First-principles data

| formula | symmetry | theory | theoretical band gap [eV] | measured |
|---|---|---|---|---|
| chalcopyrite AgGaS<sub>2</sub> | I-42d | DFT-HSE06 | 2.25 | band gap = 2.69 eV (chalcopyrite, 300 K, direct) |
| Ca2 I1 P1 | R-3m | DFT-HSE06 | 2.35 | - |
| Ag2 I4 Zn1 | I-42m | DD-RSH-CAM with spin-orbit coupling | 4.08 | - |
| Rb2TiBr6 | Fm-3m | r2SCAN+rVV10 | 1.69 | - |
| La1 Se2 Tl1 | R-3m | DD-r2SCANH with spin-orbit coupling | 2.44 | - |
| Br6 Cs2 Ti1 | Fm-3m | DFT-HSE06 | 2.71 | band gap = 1.8 eV (vacancy-ordered perovskite, direct) |
| vacancy-ordered double perovskite Rb2HfCl6 | Fm-3m | DFT-HSE06 | 5.41 | - |
| chalcopyrite CuAlS<sub>2</sub> | - | DD-r2SCANH with spin-orbit coupling | 3.47 | band gap = 3.5 eV (chalcopyrite) |